{"formula": "Rh5 cluster on Ir(111)", "case": "lowest form found, unreacted with the surface", "xc": "PBEsol", "remark": "the same calculation in r2SCAN+rVV10 missed its lab check; a larger cell may hold a lower, longer shape; its magnetic state differs between methods", "E_detach (one atom to an isolated adatom) [eV]": 1.06}
{"formula": "beta1-divanadium hydride", "xc": "optB88-vdW//rev-vdW-DF2", "remark": "not checked against measurements", "ΔfH at T = 298 K, harmonic, referenced to V(s) + H₂(g) at p(H₂) = 1 bar [eV per atom]": -0.134}
{"formula": "Al-terminated Al₃Ta(110) with one Al atom in the surface plane replaced by O", "case": "O relaxes off the site", "xc": "RPBE on rescaled rev-vdW-DF2 geometries", "remark": "the same calculation in rev-vdW-DF2 missed its lab check on pure metals", "formation energy of substitutional O on the Al site relative to H₂O(g) − H₂(g) and Al(s) [eV]": 0.50, "E_seg (vs. equivalent site 5.3 Å deep, negative when this site is preferred) [eV]": -2.19}
{"formula": "the gas-phase dissociative ionization e⁻ + AlMe(hfac) → AlMe + hfac⁺ (rearranged) + 2 e⁻", "case": "hfac: hexafluoroacetylacetonato", "xc": "PBE0-D3(BJ)//ωB97X-D3(BJ)", "remark": "not checked against measurements", "thermodynamic threshold (T = 0 K) [eV]": 15.35}